Calculated properties

Crystal	Symmetry	System	Theory	Remark	Result
tetragonal Hf2TiGa2	P4/mbm	(100) slab, film thickness 6.9 Å	GGA-PBEsol	-	work function 4.03 eV
tetragonal ScPd5Ag2	I4/mmm	(100) slab, film thickness 9.9 Å	r2SCAN+D3(BJ)	-	work function 4.52 eV
monoclinic SrTa2O6	C2/m	-	LDA	doubtful: it includes the strain energy of another functional's geometry	formation energy -3.33 eV per atom
chalcopyrite CuAlS2	I-42d	Ge substituting for S, 1 in 16	r²SCAN	-	lattice constant a 5.298 Å; lattice constant c 10.60 Å; mean distance from the doped site to its 4 nearest neighbours 2.404 Å; change in volume per atom 1.306 %
Ti6N	P-31m	C substituting for N, 1 in 4	r²SCAN	-	substitution energy 2.31 eV
WReS4	-	Se replacing S (SeS) (site 3 of 4) in a sheet, substituted fraction x = 1/24	r²SCAN	-	theoretical widest gap near the Fermi level 0.642 eV; theoretical gap between filled and empty levels 0.196 eV
LaHI2	-	neutral La monovacancy (VLa) in a sheet, periodic cell with 64 atoms	r²SCAN	-	net spin moment of the cell 3 μB; largest spin moment on one atom 0.618 μB
FeVO4-IV	-	(001) slab, film thickness 4.8 Å	GGA-PBEsol	not the ground state	surface energy 0.57 J/m²
hexagonal Sc3RuRh2Ga3	P-62m	-	r2SCAN+SOC	doubtful: it includes the strain energy of another functional's geometry	formation energy -0.83 eV per atom
D022 VAl3	I4/mmm	Mn substituting for Al (site 1 of 2), 6.67% Mn	GGA-PBEsol	-	density of states within about 0.4 eV of the Fermi level 0.486 states/eV per atom; spin polarisation near the Fermi level 10.57 %; net spin moment of the cell 4.018 μB; largest spin moment on one atom 2.987 μB
PtS2	Pbca	sheet, 1 layer	sX-LDA	-	theoretical smallest direct gap 2.737 eV
rhombohedral SnGe14Si	R3m	neutral H interstitial (H_i), 48-atom host supercell, chemical potentials taken from the elemental phases	r2SCAN+rVV10	doubtful: it includes the strain energy of another functional's geometry	formation energy 1.54 eV